Calculated properties

3C-SiC (space group F-43m), Fe on Si's site, with the pure elements as reservoirs
functional: rev-vdW-DF2 with HSE06 band edges
remark: not checked against measurements
E$_{form}$ (E$_{F}$ at midgap): 3.40 eV
most stable charge state with the Fermi level at midgap: 0.00 e

bixbyite diindium trioxide, Be$_{\mathrm{In}}$, on the 24d site with 6 O neighbours at a mean 2.19 Å, with the pure elements as reservoirs
functional: rev-vdW-DF2 with HSE06 band edges
remark: not checked against measurements
E$_{form}$ (E$_{F}$ at midgap): 0.88 eV
most stable charge state with the Fermi level at midgap: 1 e